compound; case; theory; remark; transition level above valence band of monoclinic HfO2 (+2/+1) [eV]; transition level above valence band of monoclinic HfO2 (+1/0) [eV]; transition level above valence band of monoclinic HfO2 (0/-1) [eV]
an O vacancy near the interface of monoclinic HfO2(001) on amorphous SiO2; 1.5 Å into the monoclinic HfO2 from interface 1, at a site bonded to 3 Hf; TASK; "one site in one model; the same calculation in HSE06 missed its lab check"; 3.09; 3.77; 5.03